{"formula": "hydroxylated rutile SnO2(110), with 4.7 terminal OH and 4.7 bridging OH per nm²", "case": "reaction OH* + CF3COOH → O2CCF3* + H2O (surface group's replacement), 1.29 nm² cell", "xc": "r2SCAN+rVV10", "remark": "sensitive to the slab's thickness", "length of the new Sn-O bond in the product [Å]": 2.09}
{"formula": "methylated a-SiO2 (SiOCH model) with 2.8 Si-CH3 and 1.4 OH per nm²", "case": "reaction O-H* + SnCl4 → O-SnCl3* + HCl, 1.45 nm² supercell", "xc": "r2SCAN+rVV10", "remark": "one patch of a glass that a learned potential made; the slab may have a lower form", "length of the new Sn-O bond in the product [Å]": 1.92}